First-principles data

gaseous W(CO)4(NMe3)⁻, doublet, anion of: tetracarbonyl(trimethylamine)tungsten by ωB97X-D3(BJ) => Hirshfeld atomic charge of W -0.01 e, algebraically smallest Hirshfeld charge of an individual carbon monoxide ligand -0.30 e, maximum Hirshfeld partial charge among the CO ligands -0.26 e, Hirshfeld charge on the NMe3 ligand 0.13 e, net Hirshfeld spin population at the W site 0.37, lowest integrated Hirshfeld spin density on a single carbonyl ligand -0.06
gaseous n-C3F7, name: heptafluoropropyl radical by G0W0@ωB97X-D3(BJ)//ωB97X-D3(BJ) (remark: not checked against measurements) => negative of the energy of occupied level 13 relative to vacuum, counted from the highest, degenerate levels grouped 20.8 eV, negative of the energy of occupied level 14 relative to vacuum, counted from the highest, degenerate levels grouped 21.5 eV, negative of the energy of occupied level 15 relative to vacuum, counted from the highest, degenerate levels grouped 21.7 eV, negative of the energy of occupied level 16 relative to vacuum, counted from the highest, degenerate levels grouped 23.1 eV, negative of the energy of occupied level 17 relative to vacuum, counted from the highest, degenerate levels grouped 24.6 eV, negative of the energy of occupied level 18 relative to vacuum, counted from the highest, degenerate levels grouped 26.9 eV
zircon (O4SiZr), v_O defect, spin-polarized, total moment 1 μB at charge state +1 and 0 μB at charge state 0 by HSE06 + one-dimensional multiphonon theory (remark: one charge is never the lowest (negative U); other routes probably dominate; such values missed their lab check badly, and real capture can be far faster) => electron capture cross section by direct multiphonon emission at 300 K for the defect in charge state +1 3.5e-21 cm², electron capture cross section by direct multiphonon emission at 150 K for the defect in charge state +1 6e-22 cm², electron capture cross section by direct multiphonon emission at 450 K for the defect in charge state +1 3.1e-20 cm², electron capture coefficient Cn at 300 K by direct multiphonon capture, initial charge state +1 2e-14 cm³/s, local Arrhenius activation energy of the electron-capture cross-section σn at about 300 K, trap charge +1 before capture 0.11 eV, hole-capture cross section of the 0 charge state at 300 K, direct multiphonon process 5.9e-24 cm²
Al3Ti intermetallic (space group I4/mmm), isolated [001] nanowire with a diameter of 1.06 nm, made, tI8 D0₂₂ lattice, 48 atoms per period along the axis, as Al36Ti12 by PBEsol on rescaled r2SCAN geometries (remark: partly reconstructed from the ideal cut; functionals differ widely on its moments) => largest local magnetic moment on any atom 0.42 μB, lowest signed atom-resolved magnetic moment (positive along the largest moment) -0.04 μB, Σμ_i over all atoms in the 48-atom cell 2.14 μB
2H-WSe2 (space group P63/mmc), O on Se's site next to P on Se's site, 2H polytype, at the measured lattice, charge 0, C1 symmetry, local vibrational mode: the 3rd highest of 7 by DFT (r2SCAN) => harmonic frequency 484 1/cm, ¹⁸O-labelled mode wavenumber in the harmonic approximation (label replacing the ¹⁶O of the defect) 458 1/cm
amorphous indium gallium zinc oxide with an atomic ratio of In:Ga:Zn = 10:1:1, O atom (bonded to 4 In at 2.10 to 2.28 Å), quenched sample no. 7, free of defects by r2SCAN with semicore states (remark: such values missed their lab check; a learned potential made the glass) => NQCC C_Q for ¹⁷O 1.64 MHz
first transition state in the aqueous acid hydrolysis of the In-As bond of In(OH)2(H2O)-AsH2 (a cluster model of InAs) with H3O⁺, 3 further explicit waters, etchant at 1 mol/L, hydrolysis; at this point: 3 H transfers by B3LYP-D4/C-PCM => imag. freq. (abs. value) 1090 1/cm
4H-SiC (space group P63mc), Be on Si's site next to Ti on Si's site, 4H polytype, charge -1, spin 1/2, on the hexagonal site of Si and the quasi-cubic site of Si, about C1 symmetry, nucleus: C with 4 Si at 1.89 to 1.90 Å, 2.96 Å from the atom with the most spin by hybrid DFT (HSE06) => A(¹³C) principal value (smallest in magnitude) 5.14 MHz, intermediate-magnitude principal value of the ¹³C hyperfine tensor 5.33 MHz, ¹³C hyperfine tensor eigenvalue with the largest absolute value 24.5 MHz, core spin-polarisation contribution to the ¹³C Fermi contact term -7.00 MHz
•As≡Ga3 center near the interface of HfO2 on GaAs(110), 1.3 Å into the GaAs from interface 1, the upper (110) face of GaAs against HfO2, total charge +1, reaction: As-H + H in a bond of the channel → bare As + H2 by HISS (remark: one path at one site in one model; the bonds that change differ from those named; not checked against measurements) => forward activation energy 2.31 eV
the aqueous cleavage of the Si-Br bond of Si(SiH3)3-Br (a cluster model of silicon after a halogen's etch) by OH⁻, 4 further explicit waters, etchant at 1 mol/L, an alternative to the lowest path found, associative path by PBE0-D3(BJ)/SMD//B3LYP-D4 (remark: this method missed its lab check; rough, as a constrained structure stands in for a saddle) => activation free energy at 25 °C (largest rise from the reactants or any earlier minimum) 35.3 kJ/mol
4H-SiC (space group P6₃mc) in which Tl replaces 2.78% of the C atoms (1.3×10²¹ cm⁻³), uncharged dopants in a regular array, each on a hexagonal site next to 4 silicon atoms, r2SCAN lattice as before doping, 3m symmetry at the dopant, SOC ignored by TASK on r2SCAN geometries (remark: not checked against measurements; another form is close in energy, and other methods may prefer it) => EV(doped) − EV(undoped) with the host cores aligned -0.183 eV, spectral weight retained by the valence band edge 81 %, thallium character of the valence band edge 0.7 %, Ev(minority spin) − Ev(majority spin) 0.008 eV, doping-induced conduction band edge shift (aligned at the host cores) -0.005 eV, unfolded spectral weight of the conduction band minimum 85 %
β-Si3N4 (space group P63/m), interstitial Fe, charge +2, 4 unpaired electrons, no free-carrier scattering, averaged over directions by r2SCAN + T-matrix and Boltzmann transport (remark: this method missed its lab check on dopants that give free carriers; the defect's scattering is probably a little low; leaves out scattering by the defect's spin or reorientation; this method makes the pure crystal's conductivity far too high; rough, as an atom is too loosely held to be harmonic) => lattice thermal conductivity at 300 K for a defect concentration of 1 × 10¹⁷ cm⁻³ 205 W/m-K, 300 K lattice thermal conductivity at a defect density of 1E18 cm-3 203 W/m-K, κph (T = 300 K, n_def = 1 × 10¹⁹ cm⁻³) 190 W/m-K, κph (T = 300 K, N_def = 1 × 10²⁰ cm⁻³) 134 W/m-K, 300 K lattice thermal conductivity at a defect density of 1E21 cm-3 49.4 W/m-K
theta-Al2O3, (Mg_Al–H_i) defect complex, defect charge +1, S = 1/2, Al position (6 × O, d_avg = 1.93 Å), ~C1 point symmetry by hybrid DFT (HSE06) (remark: HSE06, which gave the structure, may spread the hole too far) => spin population summed over all Al atoms -0.01 electrons, spin population summed over all H atoms 0.00 electrons, spin population summed over all Mg atoms 0.00 electrons, spin population summed over all O atoms 1.02 electrons
the gas-phase protolysis Co(EtCp)2 + HCl → Co(EtCp)Cl + EtCpH, EtCpH: 1-ethylcyclopentadiene by PBE0-D3(BJ)//ωB97X-D3(BJ) (remark: the same calculation in ωB97M-V missed its lab check on activation energies; part of the path wasn't followed, so the barrier may be higher) => enthalpy of activation at 298 K relative to the separated reactants on the quartet path 38.1 kJ/mol
AlSb (aluminum antimonide) (space group F-43m), Sb primary knock-on atom (PKA), struck atom bonded to 4 Al, 144 atoms per cell, 0 K, momentum transfer along [1 0.08 0.09], 55° off the direction to a bonded atom, Al lying 4.9 Å downrange at a lateral offset of 1.6 Å by r2SCAN molecular dynamics (remark: not checked against measurements) => displacement threshold energy Ed for creating a stable defect of any kind 13.7 eV, TDE for Frenkel pair production (PKA or any other atom) 13.7 eV
amorphous TiSi2O6, reaction Ti-O + NH3 → Ti-NH2 + H-O of one molecule with one Ti-O bond, at one 1.79 Å bond picked as typical, with the attacked Ti bonded to 5 O, and the leaving O to 2 Ti at an angle of 120° to the bond by r2SCAN on r2SCAN+rVV10 geometries (remark: not checked against measurements; a learned potential made the glass; other bonds change too; the search is unsure in glasses with a metal) => pre-reaction complex (PRC) formation energy from the free gas molecule and the empty glass host -0.37 eV